Computed values

## GaPO4 (P21/c)
r2SCAN results
energy of formation: -2.28 eV/atom
experiment: GaPO4 (trigonal, P3121): formation enthalpy = -1413 kJ/mol

## NaFe2As2 (I4/mmm)
PBEsol results
energy of formation: -0.26 eV/atom